Computed values

dissociation of adsorbed TiBr4 into adsorbed TiBr3 and Br on the Si-terminated C54-TiSi2(111) surface precovered with 3.7 N(CH3)2/nm², lateral cell area: 1.36 nm² | optB88-vdW//rev-vdW-DF2 (remark: the same calculation in rev-vdW-DF2 missed its lab check on clean surfaces' barriers; the surface itself rearranges; the layer rearranges into a higher form than its reference, and a lower one may exist; the barrier may be far too high, as the top wasn't joined to the reactant; no saddle, as the path falls straight to the products) | highest energy on the proposed pathway, relative to the vapour-phase reactant 0.35 eV